compound & space group & system & theory & remark & result \\
\hline
(10-10) trigonal CuPd6AuSn4 surface & P-3m1, trigonal & film thickness 7.8 Å & HSEsol & doubtful & mean density of states in a window of roughly ±0.2 eV centred on EF 0.345 states/eV per atom \\
cubic perovskite SrFeO3 & - & Ge substituting for Fe (GeFe), x_Ge = 25% & PBEsol & - & mean density of states in a window of roughly ±0.4 eV centred on EF 0.274 states/eV per atom; degree of spin polarisation around EF -31.66 %; total magnetization of the cell 10.44 Bohr magnetons; largest local spin magnetic moment μ_spin 2.741 Bohr magnetons \\